Calculated properties

When Ba4Ir2O9 in P-3m1 (double counting: fixed, bands: pbesol, kelvin: 600) is calculated with PBEsol+DMFT at 600 K with a fixed double counting, the magnetic-ion share of the DMFT DOS at the gap edge where that share is smaller (0 if gapless or if a wide band sets the gap) is 0.00 %. When Sr2Cu2VF12 in P-1 is calculated with r2SCAN+U, the shear elastic modulus is 18 GPa and the Young's modulus of elasticity is 48 GPa. We ran r2SCAN meta-GGA on Ti2NbTl in P4/mmm and found that its D_calc is 8.81 g cm⁻³, its E_coh per atom is 4.53 eV per atom and its DOS(EF) is 0.907 per eV per atom. When LiY12Co6 in Im-3 is calculated with r2SCAN meta-GGA, the mean atomic volume is 24.6 Å^3/atom. When Sr2(O2)F2 in C2/m is calculated with r2SCAN+rVV10, the E_form is -3.20 eV per atom. When MgB2C2 in Pnnm is calculated with r2SCAN meta-GGA, the mean atomic volume is 9.2 Å^3/atom. When NaLaMgH6 in P3 is calculated with r2SCAN meta-GGA, the shear elastic modulus is 32 GPa and the Young's modulus of elasticity is 75 GPa. When Gd2Fe2I in P63/mmc is calculated with GGA-PBEsol (remark: the magnetic order is undecided), the net magnetization is 2.49 μB per atom.